## CaSi on Ga2AsSb(001)
r2SCAN results
interface energy: -0.39 J/m²

## NbGa3/Ge(001)
r2SCAN results
interface energy: 1.05 J/m²

## LaPd3/diamond(110)
r2SCAN results
interface energy: 4.39 J/m²

## PdSn3/Si(001)
r2SCAN results
interface energy: 0.58 J/m²

## NbSi2/ZnS(001)
r2SCAN results
interface energy: 1.24 J/m²

## NbPd3/SiGe(001)
r2SCAN results
interface energy: -0.12 J/m²

## Zr2Ni on AlN(10-10)
r2SCAN results
interface energy: 1.12 J/m²

## Cu/AlAs(001)
r2SCAN results
interface energy: 1.37 J/m²

## SnP3 on 6H-SiC(000-1)
r2SCAN results
interface energy: 1.61 J/m²

## SnP3/Si(110)
r2SCAN results
interface energy: 0.41 J/m²

## Ru on 6H-SiC(0001)
r2SCAN results
interface energy: 1.45 J/m²

## La2Ni3/ZnS(110)
r2SCAN results
interface energy: -2.16 J/m²

## TiSi2/ZnSe(110)
r2SCAN results
interface energy: 1.01 J/m²

## Zr2Ag/3C-SiC(110)
r2SCAN results
interface energy: 1.55 J/m²

## PtTe/BP(001)
r2SCAN results
interface energy: 0.39 J/m²

## LaPd3/c-BN(001)
r2SCAN results
interface energy: 3.79 J/m²